With r2SCAN+rVV10 on rescaled PBEsol geometries, we obtain for brittle cleavage on a (110) plane containing an interstitial hydrogen layer in iron (Fe) (space group Im-3m) (H areal density 4.55 nm⁻², i.e. 1 per 4 in-plane primitive cells, uncharged cell, interlayer spacing 1.97 Å at the cut) (remark: not checked against measurements) an ideal work of separation to form two relaxed surfaces of 5.09 J m⁻².

Calculations on (111) cleavage through a layer of substitutional Ag on Rh sites in rhodium (Rh) (space group Fm-3m) (Ag areal density 4.0 nm⁻², i.e. 1 per 4 in-plane primitive cells, uncharged cell, interlayer spacing 2.19 Å at the cut) with r2SCAN+rVV10 on r2SCAN geometries (remark: not checked against measurements; r2SCAN probably overstates the clean faces' magnetism) yield an ideal work of separation to form two relaxed surfaces of 4.66 J m⁻².